First-principles data

compound; space group; functional; remark; result
Nb2CrSr3O9; P-3m1, #164; r²SCAN+U; -; "nearest-neighbour Cr–O distance 1.97 Å; nearest-neighbour Nb–O distance 1.97 Å; nearest-neighbour Sr–O distance 2.78 Å"
Bi2Pd9Sc; P4/mmm, #123; r²SCAN; -; ⟨ε2^inter⟩ (800–2500 nm) 42
TlCePdSe3; P21/m; r²SCAN+rVV10; -; "reflectance at a wavelength of 450 nm 29 %; reflectance at a wavelength of 550 nm 31 %; reflectance at a wavelength of 633 nm 32 %; reflectance at a wavelength of 650 nm 32 %"
Zn2Au2Ca3As4; P-3m1, #164; r²SCAN; metallic, and in good metals electrons carry most of the heat; "bulk/shear modulus ratio 1.93; longitudinal sound velocity vL 4.19 km s⁻¹; transverse wave speed cT 2.32 km s⁻¹; average speed of sound 2.58 km s⁻¹; characteristic Debye temperature Θ 275 K; minimum lattice thermal conductivity 0.63 W m⁻¹ K⁻¹"